{"formula": "Si", "sg": "Fd-3m", "case": "under a constant hydrostatic pressure of 8 GPa, in tension along [100], other stresses relaxed, stress and strain counted from the hydrostatic state", "xc": "r2SCAN", "length of the most stretched Si–Si bond at 12.5% tensile strain [Å]": 2.353, "length of the most stretched Si–Si bond at 15% tensile strain [Å]": 2.366, "length of the most stretched Si–Si bond at 17.5% tensile strain [Å]": 2.381, "length of the most stretched Si–Si bond at 20% tensile strain [Å]": 2.396}